GGA-PBEsol predicts that Mg2Zn3HgO6 [C2] has an energy of formation of -1.58 eV/atom.

HSE gives ordered CdSe₀.₂₅Te₀.₇₅ [I4̄2m, #121] an energy of formation of -0.62 eV/atom.

GGA-PBEsol predicts that Mo₂Si [I4/mmm, #139] has an energy of formation of -0.24 eV/atom.

HSE predicts that Ag₂SiTe₃ [Imm2, #44] (remark: doubtful: it includes the strain energy of another functional's geometry) has an energy of formation of -0.14 eV/atom.

r²SCAN gives Ti2CuAl8 [P4/mmm] an energy of formation of -0.31 eV/atom.

LDA gives In2PBi [R3m] an energy of formation of 0.00 eV/atom.

PBEsol+SOC predicts that Cu₃V₂Zn [P4/mmm, #123] (remark: doubtful: it includes the strain energy of another functional's geometry) has an energy of formation of 0.06 eV/atom.

r²SCAN gives Cs₂SnTe₄Zn [I4̄2m, #121] an energy of formation of -0.80 eV/atom.

r2SCAN+D3(BJ) predicts that As₂BaCaMg₂P₂Sr₂ [Cm, #8] has an energy of formation of -1.26 eV/atom.

PBEsol+SOC gives ordered Si₀.₅Ge₀.₁₂₅Sn₀.₃₇₅ [Cm, #8] (remark: doubtful: it includes the strain energy of another functional's geometry) an energy of formation of 0.14 eV/atom.

HSE gives GeOSr₃ [Imma, #74] an energy of formation of -1.46 eV/atom.

r²SCAN predicts that Br₂Cl₄Cs₂Sn [C2/m, #12] has an energy of formation of -1.69 eV/atom.

r²SCAN gives Bi₃Cd₂KMg₂ [R3̄m, #166] an energy of formation of -0.31 eV/atom.

optB88-vdW predicts that Al₂Cu₄ScTi [P4/mmm, #123] has an energy of formation of -0.39 eV/atom.

r2SCAN+SOC predicts that NbZr2TiN4 [Pmm2] (remark: doubtful: it includes the strain energy of another functional's geometry) has an energy of formation of -1.71 eV/atom.

As measured, Ag3Sn (ε, Pmmn) has a formation enthalpy of -16.7 kJ/mol (298 K, nominal composition Ag0.744Sn0.256, tin solution calorimetry). r²SCAN gives Ag₃Sn [P6₃/mmc, #194] an energy of formation of 0.02 eV/atom.